Computed values

Calculations on the lutetium–carbon complex (Lu_{Hf}–C_{O}) in monoclinic hafnium oxide [P21/c, #14] (charge +2, spin 1/2, on the O site with 3 Hf at a mean 2.08 Å, about C1 symmetry, nucleus: Hf with 7 O at 2.08 to 2.20 Å, 2.91 Å from the atom with the most spin) with HSE (remark: the isotropic part lacks core polarization) yield a smallest-magnitude principal value of the ¹⁷⁷Hf hyperfine tensor of 17.4 MHz, an intermediate-magnitude principal value of the ¹⁷⁷Hf hyperfine tensor of 17.6 MHz and a largest-magnitude principal value of the ¹⁷⁷Hf hyperfine tensor of 23.8 MHz.